First-principles data

We ran DFT (r2SCAN) on a two-dimensional crystal of LaI2 and found that its DOS within ~0.2 eV of E_F is 0.374 states/eV per atom. We ran DFT (LDA) on In3SbTe6 (R3m) (on the lattice of Bi3SbTe6) (remark: doubtful) and found that its DOS within ~0.2 eV of E_F is 0.278 states/eV per atom. When NiAs-type TiS is calculated with LDA (VWN), the DOS within ~0.2 eV of E_F is 0.579 states/eV per atom and the average band velocity magnitude at E_F is 2.773 10⁵ m/s. We ran rVV10 on ordered W0.5Mo0.5 (Cmmm) and found that its DOS within ~0.2 eV of E_F is 0.537 states/eV per atom and its average band velocity magnitude at E_F is 7.429 10⁵ m/s. We ran DFT-PBE on AgMo (Cmmm) (shear strain of +2.25% between the [010] and [100] directions) and found that its DOS within ~0.2 eV of E_F is 0.673 states/eV per atom and its average band velocity magnitude at E_F is 5.640 10⁵ m/s. When ordered Ta0.4Nb0.6C (Immm) (under uniaxial strain of +0.75% in the [100] direction) is calculated with DFT (r2SCAN), the DOS within ~0.2 eV of E_F is 0.333 states/eV per atom, the total energy per atom referenced to zero strain is 0.993 meV/atom and the σ (uniaxial, tension positive) is 3.909 GPa. We ran DFT (r2SCAN) on Cu3Ni (I4/mmm) (-2% uniaxial strain along [100]) (remark: doubtful: the average over energy may be far from the value at the Fermi level itself, and can even change the other way) and found that its DOS within ~0.2 eV of E_F is 0.441 states/eV per atom. When NiAs-type RhBi is calculated with DFT-PBEsol, the DOS within ~0.2 eV of E_F is 0.646 states/eV per atom and the average band velocity magnitude at E_F is 6.053 10⁵ m/s. We ran rev-vdW-DF2 on NbTi2N3 (Immm) ((001) in-plane biaxial strain of +1.5%) and found that its DOS within ~0.2 eV of E_F is 0.437 states/eV per atom. When BiCuAgPd (P3m1) (using the PdAgCuIn cell parameters) is calculated with DFT-PBEsol, the DOS within ~0.2 eV of E_F is 0.333 states/eV per atom, the direction-averaged Drude plasma frequency is 7.113 eV, the ω_p (basal plane) is 7.351 eV, the Drude ħω_p (c-axis component) is 6.611 eV, the orientation-averaged ρλ product is 9.678 10⁻¹⁶ Ω m² and the ρλ perpendicular to the c-axis is 8.835 10⁻¹⁶ Ω m². When TiNb2HfC4 (C2/m) ((001) in-plane biaxial strain of +1.2%) is calculated with DFT-PBE, the DOS within ~0.2 eV of E_F is 0.326 states/eV per atom, the total energy per atom referenced to zero strain is 6.116 meV/atom and the mean in-plane stress σ_∥ (positive = tensile) is 6.925 GPa. We ran DFT-PBEsol on NbTiSrBaO6 (F-43m) and found that its DOS within ~0.2 eV of E_F is 0.206 states/eV per atom.